DFT results

Calculations on GaAg2Mg7 [P3m1] with DFT (r2SCAN) yield a volume-specific absorption cross-section σ_abs/V of a small sphere in H₂O (400–700 nm) of 10 μm²/μm³ and a volume-specific absorption cross-section σ_abs/V of a small sphere in H₂O (700–1350 nm) of 5.0 μm²/μm³.
Calculations on Pt12VSc3 [P4/mmm] with DFT (r2SCAN) yield an average atomic basin volume of scandium from Bader analysis of 9.1 Å3, an average atomic basin volume of vanadium from Bader analysis of 9.2 Å3 and an average atomic basin volume of platinum from Bader analysis of 17.6 Å3.
Calculations on AlInBa [Pnma] with DFT (r2SCAN) yield an average Ba Bader charge of 1.13 e, an average In Bader charge of -0.97 e and an average Al Bader charge of -0.16 e.
With DFT (r2SCAN), we obtain for LaCu8Al4 [I4/mmm] a CIELAB lightness of 80, an a* (CIELAB colour) of 2, a CIELAB b* of 1 and a C* of 2.
With r²SCAN + spin-orbit coupling, we obtain for C14H10N2O [P2_1] a spin splitting of the valence band of 0.00 meV and a spin-orbit-induced spin splitting in the conduction band of 0.00 meV.
With r²SCAN+rVV10, we obtain for C2H6N8O5 [P-1] an enthalpy of formation of -0.02 eV per atom.
Calculations on Al2LaBa2P4 [C2/m] with r²SCAN+rVV10 yield a N(E_F) of 0.39 per eV per atom.
With DFT (r2SCAN), we obtain for Pb6WO12B2 [Cmcm] an E_g (r2SCAN, no SOC) of 2.66 eV.
Calculations on Ga10AuLa2 [I4/mmm] with DFT (r2SCAN) yield a zz component of the La electric-field-gradient tensor in its principal axis system of 2.62 ×10²¹ V/m², a quadrupole asymmetry parameter for lanthanum of 0.00, a La quadrupolar coupling magnitude of 13.0 MHz and a highest-frequency La NQR line of 2.79 MHz.
With DFT (r2SCAN), we obtain for Pd12FeY3 [P4/mmm] an average atomic basin volume of yttrium from Bader analysis of 13.1 Å3, an average atomic basin volume of iron from Bader analysis of 11.1 Å3 and an average atomic basin volume of palladium from Bader analysis of 17.8 Å3.
Calculations on ZnCaSi2 [Cmcm] with DFT (r2SCAN) yield an enthalpy of formation of -0.31 eV per atom.
With DFT (r2SCAN), we obtain for AgCuO2 [C2/m] a volume-specific absorption cross-section σ_abs/V of a small sphere in H₂O (400–700 nm) of 18 μm²/μm³ and a volume-specific absorption cross-section σ_abs/V of a small sphere in H₂O (700–1350 nm) of 5.9 μm²/μm³.
Calculations on CdLa2O2S2 [P4_2/nmc] with DFT (r2SCAN) yield an average atomic basin volume of lanthanum from Bader analysis of 19.6 Å3, an average atomic basin volume of cadmium from Bader analysis of 20.3 Å3, an average atomic basin volume of oxygen from Bader analysis of 12.9 Å3 and an average atomic basin volume of sulfur from Bader analysis of 30.0 Å3.
With DFT (r2SCAN), we obtain for V3BiAg2S6 [P-62m] a 11 component of the elastic stiffness tensor in Voigt notation of 134 GPa, a 12 component of the elastic stiffness tensor in Voigt notation of 21.2 GPa, a 13 component of the elastic stiffness tensor in Voigt notation of 38.6 GPa, a 33 component of the elastic stiffness tensor in Voigt notation of 131 GPa and a 44 component of the elastic stiffness tensor in Voigt notation of 21.5 GPa.
Calculations on NbHoO4 [C2/c] with r²SCAN shifted to the HSE06 gap yield a RI (long-wavelength limit) of 2.10, a high-frequency dielectric constant of 4.42, an index of refraction n for 589 nm light of 2.15, a zero-frequency electronic birefringence Δn(0) of 0.112, an optical birefringence at 589 nm of 0.122 and a constringence of 37.
With DFT (r2SCAN), we obtain for TiVIr2 [P4/mmm] a ρλ along the worst axis of 11.1 ×10⁻¹⁶ Ω m².
With DFT (r2SCAN), we obtain for Pd4RhV5 [P4/mmm] an enthalpy of formation of -0.26 eV per atom.
With DFT (r2SCAN), we obtain for Ta2CuSr3O9 [C2/m] a V/N of 12.9 Å3/atom.
Calculations on SrInUBr6 [P-31c] with r²SCAN+U yield a zz component of the Sr electric-field-gradient tensor in its principal axis system of 1.28 ×10²¹ V/m², a quadrupole asymmetry parameter for strontium of 0.00, a Sr quadrupolar coupling magnitude of 9.44 MHz, a highest-frequency Sr NQR line of 1.57 MHz, a zz component of the In electric-field-gradient tensor in its principal axis system of 0.56 ×10²¹ V/m² and a quadrupole asymmetry parameter for indium of 0.00.
Calculations on La2Bi2OS4F [P-4m2] with DFT (r2SCAN) yield a N(E_F) of 0.26 per eV per atom.
Calculations on GaZn3Ag4Ca2 [P-4m2] with DFT (r2SCAN) yield a ρλ along the worst axis of 16.7 ×10⁻¹⁶ Ω m².
With DFT (r2SCAN), we obtain for Sn2Ga4In3 [P-1] an orbital-resolved DOS at E_F for In 5s (eV⁻¹ per In atom) of 0.11, an orbital-resolved DOS at E_F for In 5p (eV⁻¹ per In atom) of 0.29, an orbital-resolved DOS at E_F for Ga 4s (eV⁻¹ per Ga atom) of 0.079, an orbital-resolved DOS at E_F for Ga 4p (eV⁻¹ per Ga atom) of 0.24, an orbital-resolved DOS at E_F for Sn 5s (eV⁻¹ per Sn atom) of 0.081 and an orbital-resolved DOS at E_F for Sn 5p (eV⁻¹ per Sn atom) of 0.33.
Calculations on PtPd2Ni [C2/m] with DFT (r2SCAN) yield a local magnetic moment on Ni of 1.14 Bohr magnetons, a local magnetic moment on Pd of 0.33 Bohr magnetons and a local magnetic moment on Pt of 0.34 Bohr magnetons.
With r²SCAN+rVV10, we obtain for ZrPTe [P4/nmm] a spectral position of the reflectivity minimum of 660 nm and a reflectivity at the dip of 34 %.
With DFT (r2SCAN), we obtain for CuPdSe4 [C2/m] a N(E_F) of 0.37 per eV per atom.
Calculations on RuZnLiNa3O6 [C2] with r²SCAN shifted to the HSE06 gap yield a refractive index along the a axis at 589 nm of 1.49, an index of refraction along b at a wavelength of 589 nm of 2.13 and a refractive index at 589 nm normal to the ab plane of 2.20.
With DFT (r2SCAN), we obtain for In4ZnPd2 [R-3m] an interband part of Im ε(ω) at a photon energy of 3 eV of 6.1 and an interband part of Im ε(ω) at a photon energy of 5 eV of 4.2.
Calculations on C18H12FNO3 [P-1] with r²SCAN+rVV10 yield a zz component of the N electric-field-gradient tensor in its principal axis system of -11.2 ×10²¹ V/m², a quadrupole asymmetry parameter for nitrogen of 0.07, a N quadrupolar coupling magnitude of 5.55 MHz, a highest-frequency N NQR line of 4.27 MHz, a zz component of the F electric-field-gradient tensor in its principal axis system of 27.5 ×10²¹ V/m² and a quadrupole asymmetry parameter for fluorine of 0.16.
With DFT (r2SCAN), we obtain for ZnHf4C2N [R-3m] an ε′(633 nm) of 5.4 and an absorptive part ε_2 of the complex permittivity for 633 nm light of 16.
Calculations on Sc2UCa3As6 [C2/m] with DFT (r2SCAN) yield a per-atom electron population of the occupied U(6d) states of 3.0, a per-atom electron population of the occupied U(5f) states of 2.8, a normalized first moment of the occupied U 5f projected density of states about the VBM of -0.62 eV, a per-atom electron population of the occupied Sc(3d) states of 1.7, a per-atom electron population of the occupied As(4s) states of 1.6 and a normalized first moment of the occupied As 4s projected density of states about the VBM of -9.57 eV.
With hybrid DFT (HSE06), we obtain for AgK3Te4 [Immm] a calculated band gap in the presence of spin-orbit coupling of 0.00 eV.
With DFT (r2SCAN), we obtain for Sr2AuGe2Si [Fmmm] an ε′(633 nm) of 11 and an absorptive part ε_2 of the complex permittivity for 633 nm light of 16.